[Rh(C2H3N3)(OH)(H2O)4]2+ (solvent: water), octahedral, singlet, ligand bound by 1 ring N, protonated at ring N; ligand, in any protonation state: 1,2,4-triazole / B3LYP-D4/C-PCM with no outer waters / bond length from Rh to the ligand's ring N 1.991 Å / bond length from Rh to hydroxide 1.964 Å / shortest bond length from Rh to water 2.051 Å / longest bond length from Rh to water 2.134 Å